{"compound": "Zr2MoAu", "space_group": "P4/mmm", "system": "+1.5% shear strain between [100] and [001]", "method": "DFT (r2SCAN)", "mean distance to the closest neighbouring atom [Å]": 2.877, "d_min(Zr–first shell) [Å]": 2.846, "distance from Zr to its farthest first-shell neighbor [Å]": 3.480}